First-principles data

Calculations on gaseous Ru(O2CH)2 (name: bis(formato)ruthenium) with ωB97M-V//ωB97X-D3(BJ) (remark: a ground state's spin is unsure) yield a Ru 4d share of the extra electron's orbital in the relaxed anion of 73 %, a Ru 5s share of the extra electron's orbital in the relaxed anion of 22 % and a root-mean-square radius of the extra electron's orbital in the relaxed anion of 1.5 Å.
Calculations on gaseous Ru(allyl)(CO)2 (name: (allyl)dicarbonylruthenium) with ωB97M-V//ωB97X-D3(BJ) yield a Ru 4d share of the extra electron's orbital in the relaxed anion of 78 %, a Ru 5s share of the extra electron's orbital in the relaxed anion of 15 % and a root-mean-square radius of the extra electron's orbital in the relaxed anion of 1.4 Å.
Calculations on gaseous RuCp(CO) (name: carbonyl(cyclopentadienyl)ruthenium) with ωB97M-V//ωB97X-D3(BJ) yield a Ru 4d share of the extra electron's orbital in the relaxed anion of 36 %, a Ru 5s share of the extra electron's orbital in the relaxed anion of 33 %, a C 2p share of the extra electron's orbital in the relaxed anion of 22 %, a share of the extra electron's orbital in the relaxed anion that lies outside the free atoms' occupied shells of 5 % and a root-mean-square radius of the extra electron's orbital in the relaxed anion of 2.0 Å.
Calculations on gaseous Ru(allyl)(CO)3 (name: (allyl)tricarbonylruthenium) with ωB97M-V//ωB97X-D3(BJ) yield a Ru 4d share of the extra electron's orbital in the relaxed anion of 43 %, a C 2p share of the extra electron's orbital in the relaxed anion of 30 %, a C 2s share of the extra electron's orbital in the relaxed anion of 10 %, a O 2p share of the extra electron's orbital in the relaxed anion of 9 %, a share of the extra electron's orbital in the relaxed anion that lies outside the free atoms' occupied shells of 5 % and a root-mean-square radius of the extra electron's orbital in the relaxed anion of 1.9 Å.